DFT results

Within TPSS, InS2Ta (space group P-6m2) (+2.4% uniaxial strain along [0001], other dimensions held) is found to have a computed band gap of 0.00 eV.
Within vdW-DF2, Ga3Ti2Zn (space group R-3m) is found to have a density of states within about 0.2 eV of the Fermi level of 0.698 states/eV per atom.
Within PBEsol, BrF2K3 (space group Immm) is found to have an elastic Debye temperature of 231.8 K.
CCuNTe (space group R3m) was studied in LDA, where its volume equals 21.8 Å³/atom.